First-principles data

crystal & space group & case & theory & result \\
\hline
NbV$_{2}$C(0 1 0) surface & Cmcm, #63 & 8.8 Å film & PBEsol & density of states within about 0.2 eV of the Fermi level 0.903 states/eV per atom \\
TaFe$_{2}$Pt(1 0 0) surface & I-4m2, #119 & 5.6 Å film & HSEsol & density of states within about 0.2 eV of the Fermi level 0.570 states/eV per atom; spin polarisation near the Fermi level -25.70 %; largest spin moment on one atom 3.283 μB \\
Ag$_{2}$Cu$_{3}$(1 0 0) surface & P4/mmm, #123 & 9.7 Å film & HSE06 & density of states within about 0.2 eV of the Fermi level 0.236 states/eV per atom \\
LaPd$_{4}$Sn$_{6}$ & - & (001)-oriented film, about 10 Å thick (on the ordered crystal's own axes), with Pb for the outermost Sn & r2SCAN & density of states within about 0.2 eV of the Fermi level 0.430 states/eV per atom \\
Hf$_{2}$CSi(11-20) surface & P6$_{3}$/mmc, #194 & 4.9 Å film & LDA & density of states within about 0.2 eV of the Fermi level 0.702 states/eV per atom \\
ScCuIn & P-62m, #189 & - & vdW-DF2 & density of states within about 0.2 eV of the Fermi level 0.489 states/eV per atom \\
Mo$_{2}$C(10-10) surface & P-31m, #162 & 18.0 Å film & optPBE-vdW & density of states within about 0.2 eV of the Fermi level 0.752 states/eV per atom \\
Ti$_{2}$Rh$_{3}$Cu(10-10) surface & P-3m1, #164 & 11.1 Å film & SOGGA & density of states within about 0.2 eV of the Fermi level 0.634 states/eV per atom \\
Nb$_{2}$NiGe$_{2}$(1 0 0) surface & C2/m, #12 & 8.6 Å film & PBEsol & density of states within about 0.2 eV of the Fermi level 0.599 states/eV per atom \\
RuB2 & - & (110) film, about 7 Å thick, with P for the outermost B & PBEsol & density of states within about 0.2 eV of the Fermi level 0.462 states/eV per atom \\
CaZn$_{3}$Al & I4mm, #107 & - & LDA & density of states within about 0.2 eV of the Fermi level 0.423 states/eV per atom \\
Mg$_{2}$ScZn & P4mm, #99 & - & HSEsol & density of states within about 0.2 eV of the Fermi level 0.495 states/eV per atom; mean Fermi velocity 5.778 10⁵ m/s \\